Computed values

[r2SCAN+rVV10 with HSE06 band edges] Ho₂O₂Se(0001) (P3̄m1)/CaMg₂As₂(0001) (P3̄m1) interface (remark: 4f levels left out): barrier height for holes going from Ho₂O₂Se to CaMg₂As₂ = -1.20 eV, barrier height for electrons going from CaMg₂As₂ to Ho₂O₂Se = -0.0808 eV
[r2SCAN+rVV10 with HSE06 band edges] Imma SiB3(110) on P-4m2 AlGaAs2(100) [zincblende (110)]: barrier height for holes going from SiB₃ to AlGaAs₂ = -0.667 eV, barrier height for electrons going from AlGaAs₂ to SiB₃ = -0.228 eV
[a dielectric-dependent hybrid + spin-orbit coupling] AgTaO₃/NaSbO₃, pseudomorphic on SrTiO₃(001) (remark: this method failed a lab check: barrier for electrons): barrier height for electrons going from AgTaO₃ to NaSbO₃ = -1.29 eV
[r2SCAN with HSE06 band edges] Ag/In₂AsP(110) metal-semiconductor junction (remark: this method failed a lab check: a barrier's change between two contacts on one III–V crystal; this method failed a lab check: a barrier's change between two nitrides or other such compounds on Si or Ge): Schottky barrier to the conduction band = 0.0791 eV, Schottky barrier to the valence band = 0.672 eV
[DFT (r2SCAN)] ordered Ba₀.₅Sr₀.₅Pb₃(011̄1) surface [P3m1, #156]: surface energy γ = 0.42 J/m^2
[r2SCAN+rVV10] TiAl₃(101) (I4/mmm)/Co₂MnSi(211) (Fm3̄m): interfacial work of separation = 4.02 J/m^2, smallest cross-interface atomic separation = 2.25 Å, interfacial contact potential = 0.125 eV
[r2SCAN+rVV10] MgO(100) (Fm3̄m)/SrS₂(112) (I4/mcm): interfacial work of separation = 0.658 J/m^2, smallest cross-interface atomic separation = 2.54 Å, dipole-induced potential shift at the interface = -0.581 eV
[DFT (r2SCAN)] V₄C [I4₁/amd, #141]: energy released on reaction with solid magnesium = 0.00 eV per Mg atom, first-stage gravimetric Mg uptake capacity = 0.0 %
[r2SCAN+rVV10] SrN₆(001) (Fddd)/ZnGa₂Te₄(100) (I4̄): interfacial work of separation = 0.614 J/m^2, smallest cross-interface atomic separation = 2.00 Å, dipole-induced potential shift at the interface = 0.273 eV
[r2SCAN+rVV10] HfO₂(110) (Pca2₁)/ZrO₂(110) (Fm3̄m): interfacial work of separation = 3.76 J/m^2, smallest cross-interface atomic separation = 2.12 Å, dipole-induced potential shift at the interface = 0.422 eV
[HSE06 + spin-orbit coupling] GaAs/GaAs0.375P0.625 on In0.4375Ga0.5625P(001): barrier height for electrons going from GaAs to GaAs₀.₃₇₅P₀.₆₂₅ = 0.215 eV, barrier height for holes going from GaAs to GaAs₀.₃₇₅P₀.₆₂₅ = 0.200 eV, theoretical Eg(GaAs) = 1.32 eV, theoretical Eg(GaAs₀.₃₇₅P₀.₆₂₅) = 1.74 eV
[r2SCAN+rVV10] TbMg(110) (Pm3̄m)/AlP(110) (F4̄3m) (remark: this method failed a lab check: work of separation): interfacial work of separation = 2.31 J/m^2
[r2SCAN+rVV10 with HSE06 band edges] Ge₂ON₂(010) (Cmc2₁)/PbSe(100) (Fm3̄m) interface: barrier height for holes going from Ge₂ON₂ to PbSe = -2.05 eV, barrier height for electrons going from PbSe to Ge₂ON₂ = 2.10 eV
[HSE06 + spin-orbit coupling] InAs/In₀.₈₁₂₅Al₀.₁₂₅Ga₀.₀₆₂₅As, pseudomorphic on InP(001): barrier height for electrons going from InAs to In₀.₈₁₂₅Al₀.₁₂₅Ga₀.₀₆₂₅As = 0.192 eV, barrier height for holes going from InAs to In₀.₈₁₂₅Al₀.₁₂₅Ga₀.₀₆₂₅As = 0.125 eV, theoretical Eg(InAs) = 0.319 eV, theoretical Eg(In₀.₈₁₂₅Al₀.₁₂₅Ga₀.₀₆₂₅As) = 0.635 eV
[r2SCAN+rVV10] Fm-3m ThN(110) on Fd-3m TiW(110) [bcc (110)]: interfacial work of separation = 3.16 J/m^2, smallest cross-interface atomic separation = 2.08 Å, interfacial contact potential = -1.57 eV
[r2SCAN+rVV10 with HSE06 band edges] RbPrSe₂(0001) (R3̄m)/Cu₃VSe₄(110) (P4̄3m) interface, coincidence cell 2 (remark: 4f levels left out): barrier height for holes going from RbPrSe₂ to Cu₃VSe₄ = 0.00999 eV, barrier height for electrons going from Cu₃VSe₄ to RbPrSe₂ = 0.828 eV